With PBEsol+U, we obtain for Pb₂MnO₃ (#71) (remark: not the ground state) a net moment of 0.65 μB/atom.
Calculations on La₂Ta₃NbIr₄ (#21) with r2SCAN yield an energy of formation of -0.67 eV/atom.
Calculations on K4OCl2 (I4/mmm) with N12 yield a computed band gap of 1.26 eV.
With r2SCAN, we obtain for Sr₆S₅Se (#12) (ε_biax = +0.75% in the (001) plane) an energy relative to the unstrained cell of 0.919 meV/atom and a mean in-plane stress, positive in tension of 0.693 GPa.
Calculations on Ag₃SF (#146) with PBEsol yield a hole mass (harmonic mean over directions) of 0.857 m_e, a shear modulus (Hill average) of 13.45 GPa, a Young's modulus (Hill average) of 37.46 GPa, an elastic constant C11 of 82.69 GPa and an elastic constant C12 of 54.23 GPa.
Calculations on Ru₂CO (#141) with r2SCAN yield a volume of 10.6 Å³/atom.
Calculations on Ti₅VAl₂C₄ (#164) with MACE-MPA-0 (machine-learned potential) yield a shear modulus (Hill average) of 105.2 GPa, a Young's modulus (Hill average) of 256.3 GPa, an elastic constant C11 of 342.4 GPa, an elastic constant C12 of 116.7 GPa, an elastic constant C13 of 65.78 GPa and an elastic constant C33 of 225.4 GPa.
Calculations on VIrO₄ (#65) with r²SCAN+SOC yield a net moment of 0.11 μB/atom.
Calculations on BaCdGa₃ (#119) with PET-MAD-S 1.6 (machine-learned potential) (remark: without LO-TO splitting) yield a top optical phonon of 184 cm-1.
Calculations on ScInSb₂Te₆ (#160) with r²SCAN+rVV10 yield a volume of 31.8 Å³/atom.
Calculations on Pt₂AuCu₃ (#123) with HSE06 yield a bulk modulus of 176 GPa.
Calculations on Zn₃ZrTi₂N₆ (#157) with r2SCAN yield a mean electronic relative permittivity of 9.647 and a long-wavelength refractive index (mean over directions) of 3.106.
Calculations on Sr₂ScAlO₆ (#225) with PET-OMAD-S (machine-learned potential) yield a shear modulus (Hill average) of 61.93 GPa, a Young's modulus (Hill average) of 162.7 GPa, an elastic constant C11 of 270.6 GPa, an elastic constant C12 of 83.20 GPa, an elastic constant C44 of 46.66 GPa and a Poisson's ratio (Hill average) of 0.314.
Calculations on VNO (#14) with PBEsol (remark: doubtful: two programs disagree under PBEsol) yield an energy of formation of -1.40 eV/atom.
With v2-sregTM, we obtain for L12 Pt3Ag (Pm-3m) (-0.8% uniaxial strain along [001]) (remark: doubtful) a density of states within about 0.2 eV of the Fermi level of 0.917 states/eV per atom.
With MACE-MPA-0 (machine-learned potential), we obtain for SrY₂P (#166) a lowest optical phonon at the zone centre (negative if imaginary) of 16.34 cm⁻¹.
With PBEsol, we obtain for C15 TaCr₂ a lowest optical phonon at the zone centre (negative if imaginary) of 154.0 cm⁻¹.
Calculations on Sc₆AlSnC₂ (#225) with M06-SX yield a density of states within about 0.4 eV of the Fermi level of 0.238 states/eV per atom.
Calculations on TeP2O6F2 (P-3) with r²SCAN+D4 (remark: doubtful: it includes the strain energy of another functional's geometry) yield an energy of formation of -2.13 eV/atom.
Calculations on YMo5 (P4/mmm) with PBEsol yield a resistivity times mean free path, ρλ (along c) of 18.28 10⁻¹⁶ Ω m².
With r2SCAN, we obtain for Ir₂Pt (#71) a volume of 14.6 Å³/atom.
Calculations on vanadium(IV) selenide (VSe₂) (#166) with vdW-DF2 yield a volume of 23.7 Å³/atom.
Calculations on Y₂SnN₂ (#139) with MACE-MPA-0 (machine-learned potential) (remark: doubtful: it relaxed to a cell whose proportions differ from the given one's by over 8%) yield a volume of 18.5 Å³/atom.
Calculations on CuAgAl₂C₂O₂Cl₈ (#1) with r²SCAN+D3(BJ) yield an energy of formation of -1.24 eV/atom.
With r2SCAN, we obtain for Ag₂In₂Se₃S (#6) a density of states within about 0.2 eV of the Fermi level of 0.040 states/eV per atom.
Calculations on ZnHg₄SSeTe₃ (#8) with r²SCAN+D3(BJ)-ATM yield a volume of 30.1 Å³/atom.
Calculations on ordered PbS₀.₆Se₀.₄ (#166) (uniaxial [0001] strain of -4.5%) with r²SCAN+rVV10 yield an energy relative to the unstrained cell of 8.536 meV/atom and a uniaxial stress, positive in tension of -2.106 GPa.
With PBEsol, we obtain for La₃Ag (#123) an elastic Debye temperature of 167.2 K.
Calculations on CaScCu₂Ge₂ (#164) with HSE06 yield a lowest optical phonon at the zone centre (negative if imaginary) of 52.43 cm⁻¹.
With r2SCAN, we obtain for BaSrAsSbO₆ (#8) a computed band gap of 1.55 eV.
With LDA, we obtain for Au₃AgCu₂ (#123) (remark: doubtful: it relaxed to a cell whose proportions differ from the given one's by over 8%) an energy of formation of -0.05 eV/atom.
Calculations on CsHgInBr₆ (#149) with PET-MAD-S 1.6 (machine-learned potential) (remark: without LO-TO splitting) yield a top optical phonon of 180 cm-1.